PBEsol predicts that hexagonal Li2Ba2AsBi (No. 187) (on the lattice of Li2Ba2SbBi) has a harmonic average of the effective mass of holes over crystal directions of 0.186 m₀. LDA gives tetragonal MoPt3Si2 (No. 123) a formation energy from the elements of -0.3 eV/atom.